Simulation summary

We ran GGA-PBEsol on MoCo2 in No. 227 (at the lattice parameters of NbCo2) and found that its average nearest-neighbor distance ⟨dNN⟩ is 2.485 Å and its avg. NN distance at the Mo site (16 neighbors) is 2.786 Å.
We ran GGA-PBEsol on Na2VNO6 in No. 155 (at the lattice parameters of Na2NbNO6) and found that its average nearest-neighbor distance ⟨dNN⟩ is 1.634 Å and its avg. NN distance at the V site (3 neighbors) is 1.656 Å.
When Mg2Cd2Zn3O7 in R3m (+2.4% biaxial strain in the (0001) plane, other dimensions held) is calculated with GGA-PBE, the average nearest-neighbor distance ⟨dNN⟩ is 2.040 Å, the shortest Zn–X distance (X in the first shell) is 1.991 Å and the largest Zn–ligand distance in the first coordination shell is 2.081 Å.
When K3As in No. 225 (+2% equibiaxial strain in (110), other strain components zero) is calculated with GGA-PBEsol, the average nearest-neighbor distance ⟨dNN⟩ is 3.497 Å, the shortest K–X distance (X in the first shell) is 3.493 Å and the largest K–ligand distance in the first coordination shell is 3.557 Å.
When TlCaCl3 in No. 221 (at the lattice parameters of CsCaCl3) is calculated with LDA, the average nearest-neighbor distance ⟨dNN⟩ is 2.842 Å and the avg. NN distance at the Tl site (12 neighbors) is 3.712 Å.
When In3GaAs4 in No. 215 (at the lattice parameters of In3GaSb4) is calculated with GGA-PBEsol, the average nearest-neighbor distance ⟨dNN⟩ is 2.734 Å and the avg. NN distance at the As site (4 neighbors) is 2.782 Å.
We ran GGA-PBE on K2Au2I3Br3 in Fmm2 (on the lattice of K2Au2I3Cl3) and found that its average nearest-neighbor distance ⟨dNN⟩ is 2.783 Å and its first-shell ⟨d⟩ at the Br site is 2.496 Å.
When TiTaGe2 in No. 25 (+2% equibiaxial strain in (100), other strain components zero) is calculated with GGA-PBEsol, the average nearest-neighbor distance ⟨dNN⟩ is 2.754 Å, the shortest Ge–X distance (X in the first shell) is 2.748 Å and the largest Ge–ligand distance in the first coordination shell is 3.064 Å.
We ran r²SCAN on Ti3MoAl8 in No. 38 (uniaxially strained by +1.5% along [100], zero transverse strain) and found that its average nearest-neighbor distance ⟨dNN⟩ is 2.695 Å, its shortest Ti–X distance (X in the first shell) is 2.695 Å and its largest Ti–ligand distance in the first coordination shell is 3.060 Å.
When Pb2MgBr6 in No. 164 (at the lattice parameters of Ba2MgBr6) is calculated with GGA-PBE, the average nearest-neighbor distance ⟨dNN⟩ is 2.915 Å and the avg. NN distance at the Pb site (8 neighbors) is 3.341 Å.
When HfTiS2Se2 in No. 156 (at the lattice parameters of HfZrS2Se2) is calculated with PBE+D3(BJ), the average nearest-neighbor distance ⟨dNN⟩ is 2.550 Å and the avg. NN distance at the Ti site (6 neighbors) is 2.538 Å.
When a two-dimensional structure of SnGeSeTe (uniaxial Δa/a0 = +1.6% at fixed transverse dimensions, with a the shortest lattice vector) is calculated with rev-vdW-DF2, the average nearest-neighbor distance ⟨dNN⟩ is 2.729 Å, the thickness excluding van der Waals radii is 8.668 Å, the shortest Sn–X distance (X in the first shell) is 2.728 Å and the largest Sn–ligand distance in the first coordination shell is 3.262 Å.